1. stannite-type Cu2HgSiTe4: LDA (remark: doubtful: so small a gap may close between the k-points) computed E_gap 0.09 eV
2. Al2Au7Mg(110) surface (I4/mmm), thickness t = 4.3 Å: HSE06 computed E_gap 0.00 eV
3. BiSc3Se6 (P2_1/m): r2SCANh computed E_gap 2.01 eV
4. BiKSSe (Cm): GW (G0W0 from PBEsol) computed E_gap 1.94 eV
5. ordered In0.5Al0.25Ga0.25S0.25Se0.75 (Pm): DD-r2SCANH computed E_gap 1.97 eV
6. Sr2AgBi (Fm-3m), (110) surface, 14.0 Å film: r2SCAN computed E_gap 0.00 eV
7. TaNb2MoAs4 (P1): HSE06 computed E_gap 0.00 eV
8. AlMg3Pt2Y3 (P-62m): HSE06 computed E_gap 0.00 eV
9. AuC2SiTa4(11-20) surface (P-6m2), thickness t = 6.3 Å: HSE06 computed E_gap 0.00 eV
10. Lu4NO3 (Pm-3m): SOGGA computed E_gap 0.00 eV
11. ordered Hf0.8Ti0.2Zn (P4/mmm): r2SCAN computed E_gap 0.00 eV
12. ClZr (P-3m1), atomically thin sheet, 1 layer thick: HSE06+D3(BJ) computed E_gap 0.00 eV
13. Ge2N2S (Cmc2_1): DD-RSH-CAM computed E_gap 4.35 eV
14. Al4InNi8SnY2 (C2/m): HSE06 computed E_gap 0.00 eV
15. Ti2SiAsTe2 (P-4m2), sheet, 2 layers: r2SCAN-L computed E_gap 0.00 eV
16. CHf6N5(010) surface (Cmmm), thickness t = 13.6 Å: HSE06 computed E_gap 0.00 eV
17. Ga3In3STe5 (Cm): SOGGA computed E_gap 0.63 eV
18. AuInTe3Zr, thin film exposing the (010) face, ~8 Å thick, indexed on the ordered crystal's axes, outermost In replaced by Hg: HSE06 computed E_gap 0.00 eV
19. AgAsO3 (R-3), (11-20) surface, 9.8 Å film: HISS computed E_gap 3.46 eV
20. AlCu3Ti2 (P6_3/mmc): PBEsol computed E_gap 0.00 eV
21. Ti6CSb2 (Fm-3m): HSE06 computed E_gap 0.00 eV
22. B2 PtSc(110) surface (Pm-3m), thickness t = 13.8 Å: HSE06 computed E_gap 0.00 eV [measured: bulk PtSc (CsCl type, Pm-3m): band gap = 0 eV (a metal, no gap)]
23. Ni7Li4Cu (Pm): HSE06 computed E_gap 0.00 eV
24. Pd4Si(100) surface (P4/nbm), thickness t = 11.0 Å: HISS computed E_gap 0.00 eV